We ran AMSET (on r2SCAN+U's bands) on Ti₃SnO₈ (No. 3) and found that its μe in the photovoltaic cell is 29.8 cm²/Vs and its μp in the cell is 10.6 cm²/Vs.

We ran r2SCAN+rVV10 on anti-Ruddlesden-Popper Ca₄Sb₂O (No. 139) and found that its ΔEf is -1.88 eV/atom.

We ran r2SCAN+rVV10 on a BeIn₂Te₄(103) slab (No. 82) and found that its surface energy per unit area is 0.54 J/m².

We ran DFT (r2SCAN) on a GeSi₇(311) slab (No. 215) and found that its surface energy per unit area is 1.45 J/m².